We ran r²SCAN on orthorhombic Al₄RuMo₂B₂ [Cmmm] and found that its formation energy is -0.57 eV per atom.
We ran r²SCAN on triclinic Zn₄GeAs₄ [P1] and found that its formation energy is -0.18 eV per atom.
We ran r²SCAN on rhombohedral Mo₂Nb₃B₁₂ [R-3m] and found that its formation energy is -0.57 eV per atom.
We ran r²SCAN on tetragonal Tm₅Ca₂S₈ [I4/mmm] and found that its formation energy is -2.34 eV per atom.
When tetragonal XeF₂ [I4/mmm] (NSP calculation) is calculated with HSE06+D3, the formation energy is -0.62 eV per atom. Measurements on XeF2 (solid, I4/mmm) find a formation enthalpy of -39.2 kcal/mol (298 K).
When GaHfNbO6 [Pc] is calculated with HSE, the formation energy is -2.80 eV per atom.
When tetragonal La₄AsS₃ [I4/mmm] is calculated with r²SCAN, the formation energy is -2.30 eV per atom.
We ran HSE on tetragonal Sn₂TiO₄ [P4₂/mbc] and found that its formation energy is -2.06 eV per atom.
We ran r²SCAN+rVV10 on orthorhombic Au₇Cs₃ [Cmmm] and found that its formation energy is -0.28 eV per atom.
We ran r²SCAN on tetragonal MnSiB [I4mm] and found that its formation energy is -0.09 eV per atom.
We ran GGA-PBEsol on cubic Ni₂₀Mg₃B₆ [Fm-3m] and found that its formation energy is -0.34 eV per atom.
We ran r²SCAN+U+rVV10 on orthorhombic MoOF₃ [Imm2] and found that its formation energy is -2.45 eV per atom.
We ran r²SCAN+U on rhombohedral NiBa₂TeO₆ [R-3m] and found that its formation energy is -2.20 eV per atom.
We ran r²SCAN+rVV10 on CsSbS2 [C2/c] and found that its formation energy is -0.87 eV per atom.
We ran r²SCAN on rhombohedral Cu₅Li₂S₅ [R3m] and found that its formation energy is -0.57 eV per atom.
When rhombohedral Sn₄InSb₅ [R3m] is calculated with r²SCAN+rVV10, the formation energy is -0.01 eV per atom.
When monoclinic VNi₂O₄F [C2/c] is calculated with r²SCAN+U, the formation energy is -1.90 eV per atom.
We ran r²SCAN+rVV10 on Tl5SrTiVS8 [P21] and found that its formation energy is -1.02 eV per atom.
When orthorhombic Rh₃LaO₆ [Cmcm] is calculated with r²SCAN, the formation energy is -1.62 eV per atom.
We ran r²SCAN+rVV10 on monoclinic TaS₃ [C2/m] and found that its formation energy is -0.96 eV per atom.
When monoclinic Sc₆SeS₄ [C2/m] is calculated with r²SCAN, the formation energy is -1.86 eV per atom.
We ran r²SCAN on triclinic ZrBa₄N₄ [P-1] and found that its formation energy is -1.01 eV per atom.
When RbCuHfTe3 [Cmcm] is calculated with r²SCAN+rVV10, the formation energy is -0.91 eV per atom.
We ran r²SCAN on triclinic Mo₄TiMgCs₂O₁₆ [P-1] and found that its formation energy is -2.43 eV per atom.